Simulation summary

r²SCAN run on tetragonal ZrMoC₂ [P4/mmm], -0.75% (001) biaxial strain finished: strain along the (001) plane normal = 0.312 %
PBE run on tetragonal CeCu₂Ge₂ [I4/mmm], +2.25% (001) biaxial strain finished: strain along the (001) plane normal = -2.287 %